* neutral In atom interacting with a neutral Ba atom in vacuum, most stable electronic state found, E = 0 for the dissociated atoms: scalar-relativistic CCSD(T) (remark: not checked against measurements) two-body interaction energy at 1 Å separation 309.4 eV, two-body interaction energy at 1.1 Å separation 201.5 eV, two-body interaction energy at 1.2 Å separation 135.0 eV, two-body interaction energy at 1.3 Å separation 92.74 eV, two-body interaction energy at 1.4 Å separation 64.91 eV, two-body interaction energy at 1.5 Å separation 45.96 eV
* neutral Br atom interacting with a neutral Y atom in vacuum, most stable electronic state found, E = 0 for the dissociated atoms: scalar-relativistic PBE0 (remark: not checked against measurements) two-body interaction energy at 0.3 Å separation 8661.0 eV, two-body interaction energy at 0.35 Å separation 5835.8 eV, two-body interaction energy at 0.4 Å separation 4040.5 eV, two-body interaction energy at 0.45 Å separation 2917.0 eV, two-body interaction energy at 0.5 Å separation 2168.9 eV, two-body interaction energy at 0.6 Å separation 1158.1 eV
* neutral Cd atom interacting with a neutral Pt atom in vacuum, most stable electronic state found, E = 0 for the dissociated atoms: scalar-relativistic r²SCAN (remark: not checked against measurements) two-body interaction energy at 0.9 Å separation 463.8 eV, two-body interaction energy at 1 Å separation 293.3 eV
* an isolated pair of neutral Os and Pb atoms, lowest electronic state found, relative to the separate atoms: scalar-relativistic ωB97M-V (remark: not checked against measurements) two-body interaction energy at 1 Å separation 363.4 eV, two-body interaction energy at 1.1 Å separation 232.7 eV
* neutral W atom interacting with a neutral Hg atom in vacuum, most stable electronic state found, E = 0 for the dissociated atoms: scalar-relativistic ωB97M-V (remark: not checked against measurements) two-body interaction energy at 0.45 Å separation 7787.6 eV, two-body interaction energy at 0.5 Å separation 5444.4 eV, two-body interaction energy at 0.6 Å separation 2784.0 eV, two-body interaction energy at 0.7 Å separation 1540.8 eV, two-body interaction energy at 0.8 Å separation 891.3 eV, two-body interaction energy at 0.9 Å separation 533.1 eV
* neutral N atom interacting with a neutral Ru atom in vacuum, most stable electronic state found, E = 0 for the dissociated atoms: scalar-relativistic CCSD(T) (remark: not checked against measurements) two-body interaction energy at 0.15 Å separation 10109.5 eV, two-body interaction energy at 0.2 Å separation 5953.9 eV, two-body interaction energy at 0.25 Å separation 3746.0 eV, two-body interaction energy at 0.3 Å separation 2447.3 eV, two-body interaction energy at 0.35 Å separation 1660.0 eV, two-body interaction energy at 0.4 Å separation 1167.9 eV
* neutral S atom interacting with a neutral Cu atom in vacuum, most stable electronic state found, E = 0 for the dissociated atoms: scalar-relativistic Hartree-Fock (remark: not checked against measurements) two-body interaction energy at 1.1 Å separation 37.69 eV, two-body interaction energy at 1.2 Å separation 24.46 eV, two-body interaction energy at 1.3 Å separation 15.71 eV, two-body interaction energy at 1.4 Å separation 9.681 eV, two-body interaction energy at 1.5 Å separation 5.652 eV, two-body interaction energy at 1.6 Å separation 2.984 eV
* neutral He atom interacting with a neutral Mo atom in vacuum, most stable electronic state found, E = 0 for the dissociated atoms: scalar-relativistic CCSD(T) (remark: not checked against measurements) two-body interaction energy at 2.2 Å separation 0.401 eV, two-body interaction energy at 2.4 Å separation 0.257 eV, two-body interaction energy at 2.6 Å separation 0.164 eV, two-body interaction energy at 2.8 Å separation 0.103 eV, two-body interaction energy at 3 Å separation 0.063 eV
* neutral Ba atom interacting with a neutral Re atom in vacuum, most stable electronic state found, E = 0 for the dissociated atoms: scalar-relativistic Hartree-Fock (remark: not checked against measurements; lacks spin-orbit coupling, which matters here) two-body interaction energy at 1.2 Å separation 141.1 eV, two-body interaction energy at 1.3 Å separation 93.34 eV, two-body interaction energy at 1.4 Å separation 61.76 eV, two-body interaction energy at 1.5 Å separation 41.01 eV, two-body interaction energy at 1.6 Å separation 27.50 eV, two-body interaction energy at 1.8 Å separation 12.70 eV
* neutral Pd atom interacting with a neutral Lu atom in vacuum, most stable electronic state found, E = 0 for the dissociated atoms: scalar-relativistic ωB97M-V (remark: not checked against measurements) two-body interaction energy at 0.8 Å separation 625.4 eV, two-body interaction energy at 0.9 Å separation 367.4 eV, two-body interaction energy at 1 Å separation 220.1 eV, two-body interaction energy at 1.1 Å separation 134.3 eV, two-body interaction energy at 1.2 Å separation 82.84 eV, two-body interaction energy at 1.3 Å separation 51.00 eV
* neutral Ar atom interacting with a neutral Se atom in vacuum, most stable electronic state found, E = 0 for the dissociated atoms: scalar-relativistic CCSD(T) (remark: not checked against measurements) two-body interaction energy at 2.6 Å separation 0.582 eV, two-body interaction energy at 2.8 Å separation 0.279 eV, two-body interaction energy at 3 Å separation 0.121 eV, two-body interaction energy at 3.25 Å separation 0.031 eV
* neutral Ar atom interacting with a neutral Cd atom in vacuum, most stable electronic state found, E = 0 for the dissociated atoms: scalar-relativistic PBE0 (remark: not checked against measurements; the basis may hold a barely bound electron too tightly) two-body interaction energy at 0.45 Å separation 2094.5 eV
* system of two uncharged Ni atoms in free space, most stable electronic state found, E = 0 for the dissociated atoms: scalar-relativistic PBE0 (remark: not checked against measurements) two-body interaction energy at 0.6 Å separation 624.3 eV, two-body interaction energy at 0.7 Å separation 353.8 eV, two-body interaction energy at 0.8 Å separation 212.1 eV, two-body interaction energy at 0.9 Å separation 126.6 eV, two-body interaction energy at 1 Å separation 75.43 eV, two-body interaction energy at 1.1 Å separation 44.81 eV
* neutral Cr atom interacting with a neutral Hf atom in vacuum, most stable electronic state found, E = 0 for the dissociated atoms: scalar-relativistic r²SCAN (remark: not checked against measurements; lacks spin-orbit coupling, which matters here) two-body interaction energy at 1 Å separation 119.4 eV, two-body interaction energy at 1.1 Å separation 70.62 eV, two-body interaction energy at 1.2 Å separation 41.58 eV, two-body interaction energy at 1.3 Å separation 24.04 eV, two-body interaction energy at 1.4 Å separation 13.60 eV, two-body interaction energy at 1.5 Å separation 7.037 eV
* neutral Mn atom interacting with a neutral Ag atom in vacuum, most stable electronic state found, E = 0 for the dissociated atoms: scalar-relativistic CCSD(T) (remark: not checked against measurements) two-body interaction energy at 0.7 Å separation 567.5 eV, two-body interaction energy at 0.8 Å separation 331.4 eV, two-body interaction energy at 0.9 Å separation 203.0 eV, two-body interaction energy at 1 Å separation 128.6 eV, two-body interaction energy at 1.1 Å separation 83.53 eV, two-body interaction energy at 1.3 Å separation 37.13 eV
* system of two uncharged Y atoms in free space, most stable electronic state found, E = 0 for the dissociated atoms: scalar-relativistic Hartree-Fock (remark: not checked against measurements) two-body interaction energy at 1.3 Å separation 65.25 eV, two-body interaction energy at 1.4 Å separation 44.83 eV, two-body interaction energy at 1.5 Å separation 31.05 eV, two-body interaction energy at 1.6 Å separation 21.62 eV, two-body interaction energy at 1.8 Å separation 10.54 eV, two-body interaction energy at 2 Å separation 5.190 eV
* neutral Xe atom interacting with a neutral Hg atom in vacuum, most stable electronic state found, E = 0 for the dissociated atoms: scalar-relativistic LDA (remark: not checked against measurements) two-body interaction energy at 2.6 Å separation 0.937 eV, two-body interaction energy at 2.8 Å separation 0.410 eV, two-body interaction energy at 3 Å separation 0.137 eV, two-body interaction energy at 3.25 Å separation -0.016 eV, two-body interaction energy at 3.5 Å separation -0.067 eV, two-body interaction energy at 3.75 Å separation -0.074 eV
* neutral C atom interacting with a neutral Rb atom in vacuum, most stable electronic state found, E = 0 for the dissociated atoms: scalar-relativistic ωB97M-V (remark: not checked against measurements) two-body interaction energy at 0.125 Å separation 10427.9 eV, two-body interaction energy at 0.15 Å separation 7517.0 eV, two-body interaction energy at 0.2 Å separation 4342.8 eV, two-body interaction energy at 0.25 Å separation 2802.8 eV, two-body interaction energy at 0.3 Å separation 1914.8 eV, two-body interaction energy at 0.35 Å separation 1323.1 eV
* neutral B atom interacting with a neutral Sn atom in vacuum, most stable electronic state found, E = 0 for the dissociated atoms: scalar-relativistic Hartree-Fock (remark: not checked against measurements) two-body interaction energy at 0.4 Å separation 997.3 eV, two-body interaction energy at 0.45 Å separation 740.6 eV, two-body interaction energy at 0.5 Å separation 560.7 eV, two-body interaction energy at 0.6 Å separation 323.9 eV, two-body interaction energy at 0.7 Å separation 191.0 eV, two-body interaction energy at 0.8 Å separation 117.1 eV
* an isolated pair of neutral Rb and Re atoms, lowest electronic state found, relative to the separate atoms: scalar-relativistic LDA (remark: not checked against measurements; lacks spin-orbit coupling, which matters here) two-body interaction energy at 3 Å separation -0.832 eV
* neutral Li atom interacting with a neutral Na atom in vacuum, most stable electronic state found, E = 0 for the dissociated atoms: scalar-relativistic PBE0 (remark: not checked against measurements) two-body interaction energy at 0.25 Å separation 533.4 eV, two-body interaction energy at 0.3 Å separation 367.7 eV, two-body interaction energy at 0.35 Å separation 269.6 eV, two-body interaction energy at 0.4 Å separation 208.0 eV, two-body interaction energy at 0.45 Å separation 164.3 eV, two-body interaction energy at 0.5 Å separation 129.4 eV
* an isolated pair of neutral Rh and Hg atoms, lowest electronic state found, relative to the separate atoms: scalar-relativistic LDA (remark: not checked against measurements) two-body interaction energy at 2.6 Å separation -1.357 eV
* neutral K atom interacting with a neutral Rh atom in vacuum, most stable electronic state found, E = 0 for the dissociated atoms: scalar-relativistic ωB97M-V (remark: not checked against measurements) two-body interaction energy at 1.2 Å separation 44.28 eV, two-body interaction energy at 1.3 Å separation 27.72 eV, two-body interaction energy at 1.4 Å separation 16.91 eV, two-body interaction energy at 1.5 Å separation 9.898 eV, two-body interaction energy at 1.6 Å separation 5.454 eV, two-body interaction energy at 1.8 Å separation 1.117 eV
* neutral Ne atom interacting with a neutral Co atom in vacuum, most stable electronic state found, E = 0 for the dissociated atoms: scalar-relativistic r²SCAN (remark: not checked against measurements) two-body interaction energy at 0.45 Å separation 730.3 eV, two-body interaction energy at 0.5 Å separation 523.7 eV, two-body interaction energy at 0.6 Å separation 289.7 eV
* an isolated pair of neutral Cl and As atoms, lowest electronic state found, relative to the separate atoms: scalar-relativistic ωB97M-V (remark: not checked against measurements) two-body interaction energy at 1.8 Å separation -1.485 eV, two-body interaction energy at 2 Å separation -2.992 eV
* neutral As atom interacting with a neutral Cs atom in vacuum, most stable electronic state found, E = 0 for the dissociated atoms: scalar-relativistic ωB97M-V (remark: not checked against measurements) two-body interaction energy at 0.3 Å separation 10593.0 eV, two-body interaction energy at 0.35 Å separation 7200.2 eV, two-body interaction energy at 0.4 Å separation 5007.0 eV, two-body interaction energy at 0.45 Å separation 3525.8 eV, two-body interaction energy at 0.5 Å separation 2569.3 eV, two-body interaction energy at 0.6 Å separation 1468.2 eV
* neutral Mn atom interacting with a neutral I atom in vacuum, most stable electronic state found, E = 0 for the dissociated atoms: scalar-relativistic MP2 (remark: not checked against measurements; less sure, as one determinant describes the pair poorly) two-body interaction energy at 1.8 Å separation 5.596 eV, two-body interaction energy at 2 Å separation 0.774 eV
* neutral O atom interacting with a neutral I atom in vacuum, most stable electronic state found, E = 0 for the dissociated atoms: scalar-relativistic ωB97M-V (remark: not checked against measurements) two-body interaction energy at 0.2 Å separation 7804.6 eV, two-body interaction energy at 0.25 Å separation 4811.2 eV, two-body interaction energy at 0.3 Å separation 3170.7 eV, two-body interaction energy at 0.35 Å separation 2210.2 eV, two-body interaction energy at 0.4 Å separation 1593.1 eV, two-body interaction energy at 0.45 Å separation 1162.3 eV
* neutral As atom interacting with a neutral Sb atom in vacuum, most stable electronic state found, E = 0 for the dissociated atoms: scalar-relativistic r²SCAN (remark: not checked against measurements) two-body interaction energy at 1.3 Å separation 50.41 eV, two-body interaction energy at 1.4 Å separation 32.41 eV, two-body interaction energy at 1.5 Å separation 20.18 eV, two-body interaction energy at 1.6 Å separation 11.80 eV, two-body interaction energy at 1.8 Å separation 2.249 eV, two-body interaction energy at 2 Å separation -1.804 eV
* an isolated pair of neutral B and Cl atoms, lowest electronic state found, relative to the separate atoms: scalar-relativistic r²SCAN (remark: not checked against measurements) two-body interaction energy at 1.3 Å separation -1.005 eV, two-body interaction energy at 1.4 Å separation -3.314 eV
* neutral Ag atom interacting with a neutral Hf atom in vacuum, most stable electronic state found, E = 0 for the dissociated atoms: scalar-relativistic CCSD(T) (remark: not checked against measurements) two-body interaction energy at 0.45 Å separation 5274.1 eV, two-body interaction energy at 0.9 Å separation 390.4 eV, two-body interaction energy at 1 Å separation 237.8 eV
* neutral Cl atom interacting with a neutral Zn atom in vacuum, most stable electronic state found, E = 0 for the dissociated atoms: scalar-relativistic CCSD(T) (remark: not checked against measurements) two-body interaction energy at 0.5 Å separation 990.6 eV, two-body interaction energy at 0.6 Å separation 542.9 eV, two-body interaction energy at 0.7 Å separation 301.2 eV, two-body interaction energy at 0.8 Å separation 176.9 eV, two-body interaction energy at 0.9 Å separation 109.7 eV, two-body interaction energy at 1 Å separation 70.45 eV